DFT results

At the SevenNet-0 (machine-learned potential) level, Sr2TiSnO6 (Fm-3m) (remark: doubtful: the cell and its end members may not have kept one structure) shows an energy relative to the composition-weighted average of SrTiO3 and SrSnO3 in their Pm-3m forms of -4.445 meV atom⁻¹.